Simulation summary

- wurtzite HgSe(11-20) surface, 6.5 Å thick: HSE06 calculated direct band gap 1.831 eV [experimental value: bulk HgSe (F-43m): band gap 0.0 eV (zero-gap material)]
- monoclinic Ag2O4SiZn (Pc), silicon-site germanium, substituted fraction x = 1/4: r²SCAN+rVV10 (remark: doubtful: it includes the strain energy of another functional's geometry) substitutional energy 3.8 eV
- anatase HfO2(110) surface, 5.6 Å thick: PBEsol (remark: doubtful) calculated direct band gap 3.889 eV [experimental value: bulk HfO2 (phase not stated): smallest direct gap 5.9 eV]
- antiperovskite Fe3NPd, nitrogen-site oxygen, doped with 12.5% oxygen: PBEsol unit-cell parameter a 3.803 Å, mean dopant-site bond length (CN = 6) 1.936 Å, relative variation of the volume per atom 0.294 %
- rhombohedral Li2NbO6Ta (R3): r2SCAN calculated max. energy gap near E_F 3.940 eV, calculated electronic gap between occupied and empty levels 3.940 eV
- tetragonal CoCu3(110) surface (P4/mmm), 7.0 Å thick: RPBE (remark: doubtful: it includes the strain energy of another functional's geometry) E_surf 1.4 J/m^2
- ZnSiTe3 (R3m), sheet, 1 layer: rev-vdW-DF2 (remark: doubtful) work function 5.0 eV
- orthorhombic N5Nb3(001) surface (Cmcm), 10.3 Å thick: LDA (remark: doubtful: it includes the strain energy of another functional's geometry) E_surf 1.9 J/m^2
- trigonal ordered Hg0.25Zn0.75S (P3m1), neutral sulfur vacancy (site 6 of 8), simulation box of 48 atoms: HSE06@PBE calculated max. energy gap near E_F 1.862 eV, calculated electronic gap between occupied and empty levels 1.862 eV
- As3Bi2Br3In2, 2D form: rVV10 unit-cell parameter a 4.179 Å, lattice constant b 7.008 Å, z_max − z_min of the atomic positions 7.650 Å
- trigonal ordered Sr0.75Ca0.25Mg2 (P3m1): PBEsol mass density 2.315 g/cm³, mean nearest-neighbour distance 3.288 Å, unit-cell parameter a 6.390 Å, unit-cell edge length c 10.09 Å, mean separation ⟨d⟩ between calcium and its 16 closest neighbors 3.732 Å, mean separation ⟨d⟩ between strontium and its 16 closest neighbors 3.750 Å
- zinc-blende ZnS (F-43m), (110) surface, 3.9 Å film: PBE E_surf 0.3 J/m^2
- trigonal ordered Cd0.5Zn0.5S (P3m1), cadmium-site gold (site 1 of 2), doped with 25% gold: PBE+D3(BJ) (remark: doubtful) total magnetic moment per cell 0.131 μ_B, largest local magnetic moment (spin contribution) 0.085 μ_B
- CsCrCl3 (C2/m), (100) surface, 18.6 Å film: PBEsol+U (remark: not the ground state; doubtful: it includes the strain energy of another functional's geometry) E_surf 0.1 J/m^2
- orthorhombic Nb2Re2ScTa (Imm2), niobium-site zirconium, doped with 25% zirconium: optB88-vdW DOS within ~0.4 eV of E_F 0.620 states/eV per atom
- tetragonal Al2CuNi(110) surface (P4/mmm), 6.2 Å thick: PBEsol E_surf 1.5 J/m^2
- trigonal S8SnZr3 (P-3m1), 2D form, layer count 2: PBE+D3(BJ) (remark: doubtful) DOS within ~0.2 eV of E_F 0.068 states/eV per atom
- tetragonal MnS (I-4m2), neutral sulfur self-interstitial, simulation box of 32 atoms: r2SCAN calculated max. energy gap near E_F 0.749 eV, calculated electronic gap between occupied and empty levels 0.000 eV
- ZnGa2S4, (101) film, about 9 Å thick (on the ordered crystal's own axes), with O for the outermost S: PBE E_vac − E_CBM 4.1 eV
- GeTe, (11-20) film, about 13 Å thick, with Cd for the outermost Ge: RPBE ionisation energy 4.6 eV
- rhombohedral NiO (R-3m): PBEsol largest local magnetic moment (spin contribution) 1.297 μ_B [experimental value: ordered moment 1.8 μB (NaCl type, rhombohedrally distorted, for Ni)]
- RuCoAl2 (P4/mmm), (110) surface, 10.3 Å film: LDA work function 5.1 eV
- tetragonal PtW(110) surface (P4/mmm), 11.6 Å thick: optB88-vdW E_surf 2.9 J/m^2
- monoclinic Hg7SSeTe5 (Cm): WC (remark: doubtful: it includes the strain energy of another functional's geometry) heat of formation -0.1 eV/atom
- trigonal NiPtRu2(11-20) surface (P3m1), 4.0 Å thick: PBEsol net magnetization 0.2 Bohr magnetons per atom
- orthorhombic CoCuNi(010) surface (Imm2), 5.3 Å thick: PBEsol E_surf 2.5 J/m^2
- CoPtNiAl3 (C2/m): PBE V/N 13 Å3/atom
- AgTh2, thin (101)-oriented layer, ~9 Å thick, outermost Ag replaced by Au: r2SCAN work function 3.2 eV
- CdZn2O3 (P3m1), Sn substituting for Cd, 1 in 4: PBE unit-cell parameter a 3.352 Å, unit-cell edge length c 8.510 Å, mean dopant-site bond length (CN = 4) 2.160 Å, relative variation of the volume per atom 0.435 %
- tetragonal Cd2Co3Cu3N2 (P-4m2): MACE-MPA-0 (machine-learned potential) modulus of rigidity (Hill average) 45.94 GPa, polycrystalline Young's modulus (Hill) 124.2 GPa, c11 204.2 GPa, c12 114.4 GPa, c13 113.3 GPa, c33 168.5 GPa
- trigonal ordered ZnS0.75Se0.25(11-20) surface (P3m1), 3.8 Å thick: PBEsol E_surf 0.4 J/m^2
- trigonal HgS2SeZn2 (P3m1), mercury-site gold (next to 1 S and 3 Se), substituted fraction x = 1/6: LDA calculated electronic gap between occupied and empty levels 0.000 eV